Computed values

1. HfO2:(Al,Mo) in the polar Pca2₁ phase, on 12.5% and 6.25% of cation sites respectively, at zero stress, single quasirandom Hf26Al4Mo2O64 supercell without domain walls, tensor axes: 1 long axis, 3 along P (P = 0 in fluorite): DFT-LDA (remark: not checked against measurements; uncertain, as one strain is very soft) piezoelectric charge coefficient (d33) -3.4 pm/V, piezoelectric charge coefficient (d31) -8.1 pm/V, piezoelectric charge coefficient (d32) -2.7 pm/V, piezoelectric charge coefficient (d15) -8.0 pm/V, piezoelectric charge coefficient (d24) 8.3 pm/V
2. HfO2:(Ca,Ta) in the polar Pca2₁ phase, on 3.12% and 6.25% of cation sites respectively, at zero stress, single quasirandom Hf29Ta2CaO64 supercell without domain walls, tensor axes: 1 long axis, 3 along P (P = 0 in fluorite): r²SCAN+rVV10 (remark: not checked against measurements) piezoelectric charge coefficient (d33) -2.0 pm/V, piezoelectric charge coefficient (d31) -2.8 pm/V, piezoelectric charge coefficient (d32) -1.8 pm/V, piezoelectric charge coefficient (d15) -2.3 pm/V, piezoelectric charge coefficient (d24) 6.9 pm/V, d33,f piezo coefficient of a clamped thin film (c-axis direction) -3.46 pm/V
3. titanium-doped Hf0.75Zr0.25O2 in the polar Pca2_1 phase, Ti on 3.12% of cation sites, at zero stress, single quasirandom Hf23Zr8TiO64 supercell without domain walls, tensor axes: 1 long axis, 3 along P (P = 0 in fluorite): DFT-LDA (remark: not checked against measurements) piezoelectric charge coefficient (d33) -2.7 pm/V, piezoelectric charge coefficient (d31) -1.7 pm/V, piezoelectric charge coefficient (d32) -2.1 pm/V, piezoelectric charge coefficient (d15) -2.2 pm/V, piezoelectric charge coefficient (d24) 8.2 pm/V, d33,f piezo coefficient of a clamped thin film (c-axis direction) -4.00 pm/V
4. Hf0.5Zr0.5O2:(Sr,W) in the polar Pca2₁ phase, on 3.12% and 3.12% of cation sites respectively, at zero stress, single quasirandom Hf15Zr15SrWO64 supercell without domain walls, tensor axes: 1 long axis, 3 along P (P = 0 in fluorite): r²SCAN+rVV10 (remark: not checked against measurements) piezoelectric charge coefficient (d33) -2.7 pm/V, piezoelectric charge coefficient (d31) -4.7 pm/V, piezoelectric charge coefficient (d32) -2.1 pm/V, piezoelectric charge coefficient (d15) -3.5 pm/V, piezoelectric charge coefficient (d24) 7.9 pm/V, d33,f piezo coefficient of a clamped thin film (c-axis direction) -4.65 pm/V
5. wurtzite ZnS with Cd on 4.17% of the cation sites, stress-free, one quasi-random Zn46Cd2S48 cell, single domain: r2SCAN meta-GGA (remark: not checked against measurements) piezoelectric charge coefficient (d33) 2.0 pm/V, piezoelectric charge coefficient (d31) -1.3 pm/V, piezoelectric charge coefficient (d15) -3.9 pm/V, d33,f piezo coefficient of a clamped thin film (c-axis direction) 1.20 pm/V
6. V- and N-doped o-HfO2 (Pca2₁), V on 12.5% of cation sites and N on 6.25% of anion sites, at zero stress, single quasirandom Hf28V4O60N4 supercell without domain walls, tensor axes: 1 long axis, 3 along P (P = 0 in fluorite): DFT (PBEsol) (remark: not checked against measurements) piezoelectric charge coefficient (d33) -3.4 pm/V, piezoelectric charge coefficient (d31) -9.5 pm/V, piezoelectric charge coefficient (d32) 0.1 pm/V, piezoelectric charge coefficient (d15) -10.4 pm/V, piezoelectric charge coefficient (d24) 7.5 pm/V, d33,f piezo coefficient of a clamped thin film (c-axis direction) -5.35 pm/V
7. Gd- and F-doped o-HfO2 (Pca2₁), Gd on 12.5% of cation sites and F on 6.25% of anion sites, at zero stress, single quasirandom Hf28Gd4O60F4 supercell without domain walls, tensor axes: 1 long axis, 3 along P (P = 0 in fluorite): r²SCAN+rVV10 (remark: not checked against measurements) piezoelectric charge coefficient (d33) -2.3 pm/V, piezoelectric charge coefficient (d31) -1.4 pm/V, piezoelectric charge coefficient (d32) -1.6 pm/V, piezoelectric charge coefficient (d15) -1.6 pm/V, piezoelectric charge coefficient (d24) 7.6 pm/V, d33,f piezo coefficient of a clamped thin film (c-axis direction) -3.31 pm/V
8. vacancy-compensated Al-doped Pca2₁ Hf0.75Zr0.25O2, Al on 6.25% of cation sites and vacancies on 1.56% of O sites, at zero stress, single quasirandom Hf23Zr7Al2O63 supercell without domain walls, tensor axes: 1 long axis, 3 along P (P = 0 in fluorite): r2SCAN meta-GGA (remark: not checked against measurements) piezoelectric charge coefficient (d33) -1.3 pm/V, piezoelectric charge coefficient (d31) -5.2 pm/V, piezoelectric charge coefficient (d32) -1.8 pm/V, piezoelectric charge coefficient (d15) -5.9 pm/V, piezoelectric charge coefficient (d24) 11.9 pm/V, d33,f piezo coefficient of a clamped thin film (c-axis direction) -3.09 pm/V
9. wurtzite GaN with Ca on 18.8% of the cation sites and compensating vacancies on 6.25% of the N sites, fully relaxed, single Ga39Ca9N45 SQS, single domain: r²SCAN+rVV10 (remark: this method missed its lab check) piezoelectric charge coefficient (d33) 6.9 pm/V, piezoelectric charge coefficient (d31) -3.1 pm/V, piezoelectric charge coefficient (d15) -5.3 pm/V, d33,f piezo coefficient of a clamped thin film (c-axis direction) 4.72 pm/V
10. vacancy-compensated K-doped Pca2₁ Hf0.5Zr0.5O2, K on 6.25% of cation sites and vacancies on 4.69% of O sites, at zero stress, single quasirandom Hf15Zr15K2O61 supercell without domain walls, tensor axes: 1 long axis, 3 along P (P = 0 in fluorite): DFT-LDA (remark: not checked against measurements; a more distorted form of the stress-free polar phase is lower) piezoelectric charge coefficient (d33) -3.0 pm/V, piezoelectric charge coefficient (d31) 0.1 pm/V, piezoelectric charge coefficient (d32) -4.2 pm/V, piezoelectric charge coefficient (d15) -1.4 pm/V, piezoelectric charge coefficient (d24) 6.2 pm/V, d33,f piezo coefficient of a clamped thin film (c-axis direction) -4.37 pm/V
11. HfO2:(Sr,W) in the polar Pca2₁ phase, on 6.25% and 6.25% of cation sites respectively, at zero stress, single quasirandom Hf28Sr2W2O64 supercell without domain walls, tensor axes: 1 long axis, 3 along P (P = 0 in fluorite): r²SCAN+rVV10 (remark: not checked against measurements) piezoelectric charge coefficient (d33) -2.6 pm/V, piezoelectric charge coefficient (d31) -4.7 pm/V, piezoelectric charge coefficient (d32) -1.5 pm/V, piezoelectric charge coefficient (d15) -3.0 pm/V, piezoelectric charge coefficient (d24) 7.6 pm/V, d33,f piezo coefficient of a clamped thin film (c-axis direction) -4.47 pm/V
12. polar orthorhombic (Pca21) HfO2 with Y on 12.5% of the cation sites and Mo on 6.25% of the cation sites, stress-free, one quasi-random Hf26Y4Mo2O64 cell, single domain, axis 1 the long one and 3 along the polarization as counted from fluorite: DFT (PBEsol) (remark: not checked against measurements) piezoelectric charge coefficient (d33) -2.6 pm/V, piezoelectric charge coefficient (d31) -5.1 pm/V, piezoelectric charge coefficient (d32) -1.9 pm/V, piezoelectric charge coefficient (d15) -4.3 pm/V, piezoelectric charge coefficient (d24) 8.2 pm/V, d33,f piezo coefficient of a clamped thin film (c-axis direction) -4.58 pm/V
13. polar orthorhombic (Pca21) ZrO2 with Si on 3.12% of the cation sites and Ti on 3.12% of the cation sites, stress-free, one quasi-random Zr30SiTiO64 cell, single domain, axis 1 the long one and 3 along the polarization as counted from fluorite: r²SCAN+rVV10 (remark: not checked against measurements; the polar phase is strongly distorted; functionals disagree widely) piezoelectric charge coefficient (d33) -5.0 pm/V, d33,f piezo coefficient of a clamped thin film (c-axis direction) -5.95 pm/V
14. Ce-doped wurtzite ZnO with Ce on 4.17% of cation sites and charge-compensating vacancies on 4.17% of cation sites, fully relaxed, single Zn44Ce2O48 SQS, single domain: DFT-LDA (remark: the same calculation in r2SCAN+rVV10 missed its lab check) piezoelectric charge coefficient (d33) 11.0 pm/V, piezoelectric charge coefficient (d31) -5.9 pm/V, piezoelectric charge coefficient (d15) -14.4 pm/V, d33,f piezo coefficient of a clamped thin film (c-axis direction) 5.17 pm/V
15. vacancy-compensated Tb-doped Pca2₁ Hf0.5Zr0.5O2, Tb on 6.25% of cation sites and vacancies on 1.56% of O sites, at zero stress, single quasirandom Hf15Zr15Tb2O63 supercell without domain walls, tensor axes: 1 long axis, 3 along P (P = 0 in fluorite): r2SCAN meta-GGA (remark: not checked against measurements) piezoelectric charge coefficient (d33) -1.8 pm/V, piezoelectric charge coefficient (d31) -2.9 pm/V, piezoelectric charge coefficient (d32) -2.6 pm/V, piezoelectric charge coefficient (d15) -3.3 pm/V, piezoelectric charge coefficient (d24) 7.6 pm/V, d33,f piezo coefficient of a clamped thin film (c-axis direction) -3.50 pm/V
16. polar orthorhombic (Pca21) Hf0.5Zr0.5O2 with Si on 6.25% of the cation sites and Ce on 6.25% of the cation sites, stress-free, one quasi-random Hf14Zr14Si2Ce2O64 cell, single domain, axis 1 the long one and 3 along the polarization as counted from fluorite: DFT-LDA (remark: not checked against measurements) piezoelectric charge coefficient (d33) -5.2 pm/V, piezoelectric charge coefficient (d31) 0.9 pm/V, piezoelectric charge coefficient (d32) -4.1 pm/V, piezoelectric charge coefficient (d15) -0.7 pm/V, piezoelectric charge coefficient (d24) 13.2 pm/V, d33,f piezo coefficient of a clamped thin film (c-axis direction) -6.33 pm/V
17. Na/Al co-substituted wurtzite ZnO with cation-site fractions of 25% Na and 25% Al, fully relaxed, single Zn24Na12Al12O48 SQS, single domain: DFT (PBEsol) (remark: the same calculation in r2SCAN+rVV10 missed its lab check) piezoelectric charge coefficient (d33) 15.5 pm/V, piezoelectric charge coefficient (d31) -6.9 pm/V, piezoelectric charge coefficient (d15) -10.5 pm/V, d33,f piezo coefficient of a clamped thin film (c-axis direction) 8.42 pm/V
18. Si-doped wurtzite Zn0.67Mg0.33O with Si on 4.17% of cation sites and charge-compensating vacancies on 4.17% of cation sites, fully relaxed, single Zn28Mg16Si2O48 SQS, single domain: HSE06 hybrid DFT (remark: the same calculation in r2SCAN+rVV10 missed its lab check) piezoelectric charge coefficient (d33) 13.5 pm/V, piezoelectric charge coefficient (d31) -5.7 pm/V, piezoelectric charge coefficient (d15) -8.6 pm/V, d33,f piezo coefficient of a clamped thin film (c-axis direction) 7.80 pm/V
19. vacancy-compensated Mg-doped Pca2₁ Hf0.75Zr0.25O2, Mg on 6.25% of cation sites and vacancies on 3.12% of O sites, at zero stress, single quasirandom Hf23Zr7Mg2O62 supercell without domain walls, tensor axes: 1 long axis, 3 along P (P = 0 in fluorite): r2SCAN meta-GGA (remark: not checked against measurements) piezoelectric charge coefficient (d33) -0.8 pm/V, piezoelectric charge coefficient (d31) -2.0 pm/V, piezoelectric charge coefficient (d32) -1.9 pm/V, piezoelectric charge coefficient (d15) -0.8 pm/V, piezoelectric charge coefficient (d24) 7.9 pm/V, d33,f piezo coefficient of a clamped thin film (c-axis direction) -1.89 pm/V
20. HfO2:(La,Mo) in the polar Pca2₁ phase, on 12.5% and 6.25% of cation sites respectively, at zero stress, single quasirandom Hf26La4Mo2O64 supercell without domain walls, tensor axes: 1 long axis, 3 along P (P = 0 in fluorite): r²SCAN+rVV10 (remark: not checked against measurements; uncertain, as one strain is very soft) piezoelectric charge coefficient (d33) -3.4 pm/V, piezoelectric charge coefficient (d31) -7.4 pm/V, piezoelectric charge coefficient (d32) -0.2 pm/V, piezoelectric charge coefficient (d15) -4.0 pm/V, piezoelectric charge coefficient (d24) 8.2 pm/V
21. Al-doped ferroelectric ZrO2 (Pca21, 6.25% cation substitution, 1.56% of O sites vacant for charge compensation) with dopants filling adjacent (001) cation planes one after another, cell and ions relaxed to zero stress, Zr30Al2O63 cell, single-domain state, 1 along the long axis, 3 along P measured from the fluorite phase: HSE06 hybrid DFT (remark: not checked against measurements) piezoelectric charge coefficient (d33) -1.8 pm/V, piezoelectric charge coefficient (d31) -7.2 pm/V, piezoelectric charge coefficient (d32) -1.7 pm/V, piezoelectric charge coefficient (d15) -6.8 pm/V, piezoelectric charge coefficient (d24) 7.6 pm/V, d33,f piezo coefficient of a clamped thin film (c-axis direction) -3.78 pm/V